Within SevenNet-l3i5 (machine-learned potential), monoclinic Mg2SiGeO6 (C2/m, No. 12) is found to have a formation energy from the elements of -2.26 eV atom⁻¹.